First-principles data

| Compound | Symmetry | Case | Functional | Remark | Result |
|---|---|---|---|---|---|
| SrCsCO₃F | Amm2 | Lu(Sr) center, 1 out of 4 | DFT-r2SCAN | - | substitution energy 2.62 eV |
| NaCsPH | P3m1 | - | DFT-PBEsol | - | volume 26.2 Å³/atom |
| ordered Cd₀.₂Hg₀.₄Zn₀.₄Te | I4̄m2 | - | Stillinger-Weber (force field) | - | elastic constant C44 18.98 GPa; Poisson's ratio (Hill average) 0.334; longitudinal speed of sound in a polycrystal 3.209 km/s; transverse speed of sound in a polycrystal 1.604 km/s; elastic Debye temperature 169.6 K |
| PdTl₂ClBr₃ | Amm2 | (010)-oriented surface, 15.2 Å thick | DFT-HSE06 | - | mean distance to the nearest neighbour 2.656 Å; distance between the film's outermost nuclei 15.37 Å; shortest distance between two atoms 2.308 Å |
| In₆Ni₃Pd | P3m1 | Cᵢ⁰ center, 30-atom host supercell, chemical potentials taken from the elemental phases | r²SCAN+rVV10+SOC | doubtful | defect formation energy 3.63 eV |
| Ba₅Ge₂Bi | Fmmm | Al(Ge) center, 1 out of 8 | r²SCAN+SOC | doubtful: it includes the strain energy of another functional's geometry | substitution energy 1.32 eV |
| GdAu2In | Fm-3m | neutral Gd-on-In antisite, 32-atom cell | DFT-PBEsol | - | density of states within about 0.4 eV of the Fermi level 0.625 states/eV per atom; spin polarisation near the Fermi level -34.25 %; net spin moment of the cell 63.67 μB; largest spin moment on one atom 6.996 μB |
| GaCr₂V₂Se₈ | Imm2 | (110)-oriented surface, 5.0 Å thick | HSEsol | - | largest spin moment on one atom 3.155 μB |
| BiYO₂I₂ | P4mm | two-dimensional crystal, layer count 2 | BEEF-vdW | - | cleavage energy 0.18 J/m2 |
| Ga₃NP₂ | Imm2 | (010)-oriented surface, 5.5 Å thick | DFT-PBEsol | - | electron affinity 4.97 eV |
| NiRu₅ | R32 | Cu(Ni) center, 1 out of 4 | DFT-PBEsol | - | density of states within about 0.4 eV of the Fermi level 0.964 states/eV per atom |
| A15-type V₃Ge | - | Vac(Ge)⁰ center, 32-site supercell | DFT (LDA) | - | density of states within about 0.4 eV of the Fermi level 1.373 states/eV per atom |